Calculated properties

[r²SCAN] KRbAgRhF6 in F-43m: enthalpy of formation = -2.25 eV/atom
[PET-MAD-S 1.6 (machine-learned potential)] In3Al3P5Bi in P3m1: c44 = 26.05 GPa, polycrystalline Poisson's ratio ν (Hill average) = 0.307, polycrystalline P-wave velocity = 4.827 km/s, S-wave velocity of the polycrystalline material = 2.546 km/s, Debye characteristic temperature from elastic data = 291.4 K
[r2SCAN+rVV10] Al4PAsSb2 in R3m, +1.2% shear strain between [1-100] and [11-20]: strain energy per atom = 0.470 meV per atom, shearing stress = 0.497 GPa
[GGA-PBEsol] cesium calcium cadmium bromide Cs2CaCdBr6 in Fm-3m: GH = 12.14 GPa, Hill Young's modulus EH = 31.46 GPa, c11 = 49.66 GPa, c12 = 13.62 GPa, c44 = 9.28 GPa
[LAK] HfGa5 in Cmmm, on the lattice of HfAl5: DOS within ~0.2 eV of EF = 0.407 states/eV per atom
[GGA-PBEsol] scandium aluminum nitride ScAlN2 in P-4m2, at 4 GPa: computed lowest direct bandgap = 2.848 eV
[PET-MAD-S 1.6 (machine-learned potential)] cadmium mercury zinc telluride Cd2Hg2ZnTe5 in Cm: enthalpy of formation = -0.43 eV/atom
[HSE] YCd2SbO6 in R3: computed E_gap = 3.50 eV
[PET-MAD-S 1.6 (machine-learned potential)] zirconium zinc carbide Zr2ZnC in R-3m: volume = 16.9 Å3/atom
[WC] Al5PAsSb3 in Imm2, at 3 GPa: computed E_gap = 0.81 eV
[PBEsol+DMFT] Mg2Rh4GaSi in P4/mmm: maximum PM-phase persistent d-shell moment = 0.031 Bohr magnetons, largest instantaneous d-shell magnetic moment = 1.088 Bohr magnetons, quasiparticle mass enhancement factor m*/mb = 1.092
[PET-OMAD-S (machine-learned potential)] silver cadmium tin sulfide Ag2CdSnS4 in Pm: volume = 24.0 Å3/atom
[r²SCAN] AgCuCdGeSe3S in P1: volume = 23.8 Å3/atom
[PET-OMat-S (machine-learned potential)] W3TiC2Si2 in P3m1: c44 = 154.2 GPa, polycrystalline Poisson's ratio ν (Hill average) = 0.295, polycrystalline P-wave velocity = 5.707 km/s, S-wave velocity of the polycrystalline material = 3.077 km/s, Debye characteristic temperature from elastic data = 436.0 K
[GGA-PBEsol] cesium niobium chloride CsNbCl6 in R-3m: computed E_gap = 2.01 eV
[GGA-PBEsol] monoclinic Ba2BiTaO6, +3% biaxial strain in the (100) plane, other dimensions held: softest optical mode frequency at q = 0 (negative if unstable) = -75.98 cm^-1, average electronic part of the relative permittivity = 5.727, orientationally averaged refractive index in the long-wavelength limit = 2.393
[GGA-PBEsol] rubidium palladium hydride RbPdH3 in P6_3/mmc: softest optical mode frequency at q = 0 (negative if unstable) = 37.82 cm^-1
[GGA-PBEsol] Na2Li2Zn2Se3S in Cm: compression modulus = 37 GPa
[GGA-PBEsol] Zr-Sc-V compound ZrScV10 in C2/m: DOS within ~0.4 eV of EF = 1.581 states/eV per atom
[PET-OMat-S (machine-learned potential)] mercury indium lead bromide HgIn2PbBr4 in C2/m: enthalpy of formation = -0.81 eV/atom
[r2SCAN+rVV10] titanium nickel boride TiNi2B2 in I4/mmm: enthalpy of formation = -0.63 eV/atom
[GGA-PBEsol] potassium sodium oxide KNa3O2 in P-4m2 (remark: without LO-TO splitting): top zone-centre optical mode = 335 cm^-1
[HSE] BaSr5SSe3Te2 in Cm: length of lattice vector a = 19.89 angstrom, b-axis lattice constant = 4.537 angstrom, unit cell dimension c = 9.115 angstrom, crystallographic density Dx = 4.562 g/cm³, mean distance to the closest neighbouring atom = 3.156 angstrom, cell angle beta (conventional cell) = 103.3 degrees
[CAM-B3LYP] BaSr2NiSi2O8 in P-3m1 (remark: without LO-TO splitting): top zone-centre optical mode = 1029 cm^-1